formula  symmetry  method  calculated bandgap [eV]
NaTlCdTe₂  C2/m, No. 12  HLE16  1.84